DFT results

Task: estimate the scalar-relativistic ωB97M-V result for a neutral Zn atom interacting with a neutral Br atom in vacuum (lowest electronic state found, relative to the separate atoms) (remark: not checked against measurements).
Answer: interaction energy (0.6 Å apart) 936.9 eV, interaction energy (0.7 Å apart) 544.0 eV, interaction energy (0.8 Å apart) 306.0 eV, interaction energy (0.9 Å apart) 179.6 eV, interaction energy (1 Å apart) 109.8 eV and interaction energy (1.1 Å apart) 69.09 eV

Task: estimate the scalar-relativistic PBE0 result for an isolated pair of neutral Mn and Cd atoms (lowest electronic state found, relative to the separate atoms) (remark: not checked against measurements).
Answer: interaction energy (2.2 Å apart) 1.713 eV, interaction energy (2.4 Å apart) 0.798 eV, interaction energy (2.6 Å apart) 0.320 eV, interaction energy (2.8 Å apart) 0.078 eV and interaction energy (3 Å apart) -0.037 eV

Task: estimate the scalar-relativistic MP2 result for an isolated pair of neutral Be and Ba atoms (lowest electronic state found, relative to the separate atoms) (remark: not checked against measurements; less sure, as one determinant describes the pair poorly).
Answer: interaction energy (2 Å apart) 3.198 eV

Q: What does scalar-relativistic LDA give for a neutral K atom interacting with a neutral Ta atom in vacuum (lowest electronic state found, relative to the separate atoms) (remark: not checked against measurements)?
A: The interaction energy (0.3 Å apart) is 7970.7 eV, the interaction energy (0.35 Å apart) is 5315.7 eV, the interaction energy (0.4 Å apart) is 3657.1 eV, the interaction energy (0.45 Å apart) is 2559.5 eV, the interaction energy (0.5 Å apart) is 1829.7 eV and the interaction energy (0.6 Å apart) is 1004.3 eV.

Q: What does scalar-relativistic LDA give for a neutral B atom interacting with a neutral Mg atom in vacuum (lowest electronic state found, relative to the separate atoms) (remark: not checked against measurements)?
A: The interaction energy (1.3 Å apart) is 7.733 eV, the interaction energy (1.4 Å apart) is 5.045 eV, the interaction energy (1.5 Å apart) is 3.068 eV, the interaction energy (1.6 Å apart) is 1.672 eV, the interaction energy (1.8 Å apart) is 0.139 eV and the interaction energy (2 Å apart) is -0.644 eV.

Task: estimate the scalar-relativistic Hartree-Fock result for a neutral Co atom interacting with a neutral Ba atom in vacuum (lowest electronic state found, relative to the separate atoms) (remark: not checked against measurements).
Answer: interaction energy (0.3 Å apart) 9150.4 eV, interaction energy (0.35 Å apart) 6150.8 eV, interaction energy (0.4 Å apart) 4318.3 eV, interaction energy (0.45 Å apart) 3056.8 eV, interaction energy (0.5 Å apart) 2178.1 eV and interaction energy (0.6 Å apart) 1186.1 eV

Q: What does scalar-relativistic r2SCAN give for an isolated pair of neutral S and Sb atoms (lowest electronic state found, relative to the separate atoms) (remark: not checked against measurements)?
A: The interaction energy (1.2 Å apart) is 60.60 eV, the interaction energy (1.3 Å apart) is 39.91 eV, the interaction energy (1.4 Å apart) is 25.27 eV, the interaction energy (1.5 Å apart) is 15.00 eV, the interaction energy (1.6 Å apart) is 7.938 eV and the interaction energy (1.8 Å apart) is 0.128 eV.

Q: What does scalar-relativistic ωB97M-V give for a neutral Rb atom interacting with a neutral Tc atom in vacuum (lowest electronic state found, relative to the separate atoms) (remark: not checked against measurements)?
A: The interaction energy (2.4 Å apart) is 0.324 eV, the interaction energy (2.6 Å apart) is -0.241 eV and the interaction energy (2.8 Å apart) is -0.593 eV.